First-principles data

* In2Mn2O7 (space group Fd-3m), neutral O vacancy (2-fold site), 44-atom cell: PBE average outward relaxation of the first-neighbor shell around the defect 0.004 Å, max. displacement of host atoms 0.229 Å
* ordered Hf₀.₅Ti₀.₅GeO₄ (space group Immm), neutral hafnium-on-germanium antisite (HfGe), pure-element reservoirs, 36-atom supercell: r2SCAN (remark: doubtful) defect formation enthalpy ΔH_f -5.4 eV
* ordered Zr₀.₅Ti₀.₅N(112̄0) surface (space group P6̄m2), thickness t = 4.6 Å: PBEsol N(E) within ~0.2 eV of E_F 0.731 states/eV per atom
* AlMoNbC (space group P6̄m2), aluminum-site cadmium (CdAl) (next to 6 Al and 6 Nb), 25% Cd-doped: revPBE N(E) within ~0.4 eV of E_F 0.540 states/eV per atom
* MoTiS₂Se₂ (space group P6̄m2): PBE+D3(BJ) a-axis lattice constant 3.293 Å, unit cell dimension c 12.07 Å
* Ga2AlAs2Sb (space group Cm): LDA calculated energy gap between occupied and unoccupied states 0.037 eV
* ordered NbW₀.₅Mo₀.₅(010) surface (space group Cmm2), thickness t = 4.6 Å: PBEsol N(E) within ~0.2 eV of E_F 1.239 states/eV per atom
* ordered Ge₀.₅Si₀.₅O₂(100) surface (space group P2₁), thickness t = 4.4 Å: PBE+D3(BJ) electron affinity (EA) 4.0 eV
* B4SbP3 (space group P-43m): PBE highest zone-center phonon frequency of the computed cell 780.1 cm-1, mixing enthalpy with respect to F4̄3m BP and F4̄3m BSb 121.5 meV per atom
* ordered W₀.₅Mo₀.₅Si₂ (space group P2), silicon-site phosphorus (PSi) (site 8 of 8), 8.33% P-doped: r2SCAN a-axis lattice constant 4.577 Å, unit-cell parameter b 7.948 Å, unit cell dimension c 6.614 Å, average distance from the dopant site to its 10 nearest neighbors 2.615 Å, relative variation of the volume per atom 0.223 %
* Pb6S3SeTe2 (space group P2/m), Sb substituting for Pb (next to 4 S and 2 Te), 1 in 12: r2SCAN (remark: doubtful: it includes the strain energy of another functional's geometry) substitution energy E_sub 1.7 eV
* NiPtGe₂(010) surface (space group Pmc2₁), thickness t = 6.0 Å: PET-OMat-S (machine-learned potential) surface energy per unit area 1.4 J/m2
* Ga4Se3S (space group P3m1), neutral Li interstitial, 32-atom cell: PBEsol+D3(BJ) calculated largest energy gap near the Fermi level 0.872 eV, calculated energy gap between occupied and unoccupied states 0.000 eV
* ordered Ga₀.₅Al₀.₅As(112̄0) surface (space group P3m1), thickness t = 4.0 Å: HSE06 IP 6.1 eV
* fcc Ni(111) surface, thickness t = 10.0 Å: PBEsol electron work function 5.2 eV [lab value: work function 5.42 eV ((111) face, photoemission)]
* GeSb2Se2Te2 (space group R3m): LDA G_H 30.35 GPa, Young's modulus (Voigt–Reuss–Hill average) 74.74 GPa, stiffness matrix element C11 95.82 GPa, stiffness matrix element C12 27.15 GPa, stiffness matrix element C13 30.12 GPa
* rutile VO₂(001) surface, thickness t = 7.0 Å: PBEsol N(E) within ~0.2 eV of E_F 0.472 states/eV per atom, spin polarization around the Fermi energy 81.21 %, max. atomic spin moment m_s 0.916 Bohr magnetons
* ordered Ba₀.₅Sr₀.₅ (space group Pm3̄m): PET-OMAD-S (machine-learned potential) V/N 55 A^3/atom
* ordered Ti₂In₀.₅Al₀.₅C (space group P6̄m2), aluminum-site zinc (ZnAl), 1 in every 4 substituted: LDA a-axis lattice constant 3.048 Å, unit cell dimension c 13.70 Å, average distance from the dopant site to its 12 nearest neighbors 2.942 Å, relative variation of the volume per atom -0.087 %
* Ba3Sr3PbSnO2 (space group P-4m2): PBE+D3 formation energy -1.5 eV per atom
* Si₃H (space group P3̄m1), 2D form, 2L: HSE06@PBE calculated direct band gap 2.069 eV
* ZrHf₂CN₂ (space group P3m1): PBEsol a-axis lattice constant 3.225 Å, unit cell dimension c 7.888 Å
* TaNb2C3 (space group P-3m1), Pb substituting for Nb, 1 in 8: PBE N(E) within ~0.4 eV of E_F 0.355 states/eV per atom
* AuLaBaSi₃ (space group Amm2), silicon-site arsenic (AsSi) (site 1 of 6), 1 in every 12 substituted: r2SCAN N(E) within ~0.4 eV of E_F 0.420 states/eV per atom